HSE06+D3 gives Br1 I1 In2 Se2 [Cm, #8] a frequency of the lowest Γ-point optical mode (negative values denote imaginary frequencies) of 26.88 cm-1.
HSE06 hybrid DFT gives ordered VW₀.₅Mo₀.₅ [Fm3̄m, #225] a frequency of the lowest Γ-point optical mode (negative values denote imaginary frequencies) of 184.4 cm-1.
rev-vdW-DF2 predicts that chalcopyrite CdGeAs₂ (P = 2 GPa) has a frequency of the lowest Γ-point optical mode (negative values denote imaginary frequencies) of 35.48 cm-1.
DFT (PBEsol) gives NaAuS [Cmcm] a frequency of the lowest Γ-point optical mode (negative values denote imaginary frequencies) of 32.45 cm-1, an ε∞ (isotropic average) of 5.644, a mean κ_lat (T = 300 K) of 1.167 W/m·K, an average κL at 300 K (isotopically pure) of 1.169 W/m·K and a directionally averaged long-wavelength refractive index of 2.376.
PET-OMat-S (machine-learned potential) gives Ca1 Ir1 Ti1 [P4/nmm, #129] a frequency of the lowest Γ-point optical mode (negative values denote imaginary frequencies) of 92.02 cm-1.
DFT-LDA predicts that Ni2 Si3 Ta1 [P4̄m2, #115] has a frequency of the lowest Γ-point optical mode (negative values denote imaginary frequencies) of 148.0 cm-1.
MACE-MPA-0 (machine-learned potential) gives Pd5 Sn1 [R32, #155] a frequency of the lowest Γ-point optical mode (negative values denote imaginary frequencies) of 60.66 cm-1.
GAM gives Mo [P6/mmm, #191] a frequency of the lowest Γ-point optical mode (negative values denote imaginary frequencies) of -241.4 cm-1.
optB88-vdW gives Fe1 O4 [I4̄2m, #121] (P = 6 GPa) a frequency of the lowest Γ-point optical mode (negative values denote imaginary frequencies) of 134.4 cm-1.
HISS predicts that Ag2 Cl6 S1 [C2/m, #12] has a frequency of the lowest Γ-point optical mode (negative values denote imaginary frequencies) of -92.04 cm-1.
r2SCAN meta-GGA predicts that Al3 Hf2 Ir3 Mg3 Ti1 [Imm2, #44] has a frequency of the lowest Γ-point optical mode (negative values denote imaginary frequencies) of 84.16 cm-1, an ε∞ (isotropic average) of 17.28 and a directionally averaged long-wavelength refractive index of 4.157.
DFT (PBEsol) predicts that Au1 Br1 Cl1 I1 Na4 [P2/m, #10] has a frequency of the lowest Γ-point optical mode (negative values denote imaginary frequencies) of 30.57 cm-1, an ε∞ (isotropic average) of 3.783 and a directionally averaged long-wavelength refractive index of 1.945.
DFT (PBEsol) gives La2In2O2Se3S [Pmc21] a frequency of the lowest Γ-point optical mode (negative values denote imaginary frequencies) of -37.81 cm-1.
r2SCAN meta-GGA predicts that Au1 Ga1 Ni2 [P4/mmm, #123] (under biaxial strain of +1.2% in the (001) plane) has a frequency of the lowest Γ-point optical mode (negative values denote imaginary frequencies) of 96.63 cm-1.
HSE06 hybrid DFT gives Ni5 Ta1 [F4̄3m, #216] (uniaxial strain ∥ [111]: +2.4%) a frequency of the lowest Γ-point optical mode (negative values denote imaginary frequencies) of 107.8 cm-1.
r2SCAN meta-GGA predicts that ordered Sn₀.₁₂₅Ge₀.₂₅Si₀.₆₂₅ [Pmm2, #25] ((100) biaxial strain, ε∥ = -3.6%, ε⊥ = 0) has a frequency of the lowest Γ-point optical mode (negative values denote imaginary frequencies) of 67.56 cm-1.